Formula; Space group; System; Method; Remark; Result
NaBiTi2O6; P4mm; -; LAK; -; hole mass (harmonic mean over directions) 0.570 m_e
AlBN2; P-4m2, #115; ε_biax = -1.2% in the (001) plane; DFT (LDA); doubtful; hole mass (harmonic mean over directions) 0.734 m_e
Zn2GaSc3O8; Cm; on the lattice of Zn2GaAl3O8; DFT (PBE); doubtful; hole mass (harmonic mean over directions) 1.245 m_e
InGa3Se3S; P3m1, #156; -; DFT (LDA); -; hole mass (harmonic mean over directions) 0.198 m_e
Ba3ZrTi2O9; Pmm2, #25; uniaxial ε_[001] = +2%, ε⊥ = 0; DFT (PBEsol); doubtful; hole mass (harmonic mean over directions) 1.338 m_e
InAlB2N4; Pm, #6; ε_biax = +3% in the (010) plane; GLLB-SC; doubtful; hole mass (harmonic mean over directions) 0.600 m_e
Sc2InGaS6; Cm; +2% biaxial strain in the (001) plane; DFT (LDA); -; hole mass (harmonic mean over directions) 0.709 m_e
ZnBi2SiO6; R3, #146; -; DFT (PBE); -; hole mass (harmonic mean over directions) 1.427 m_e
BaSc2Si2; P4mm, #99; -; DFT (PBE); -; hole mass (harmonic mean over directions) 1.013 m_e
ordered Sn0.5Si0.5O2; Cmmm, #65; ε_biax = -2% in the (001) plane; DFT (PBEsol); -; "hole mass (harmonic mean over directions) 1.302 m_e; energy relative to the unstrained cell 11.77 meV/atom; mean in-plane stress, positive in tension -9.203 GPa"
LiInO2 (lithium indium oxide); R-3m, #166; -; MS2; doubtful; hole mass (harmonic mean over directions) 1.163 m_e
cubic disodium tungstate; -; -1.5% uniaxial deformation along [111]; DFT (PBEsol); -; "hole mass (harmonic mean over directions) 4.403 m_e; energy relative to the unstrained cell 0.670 meV/atom; uniaxial stress, positive in tension -1.073 GPa"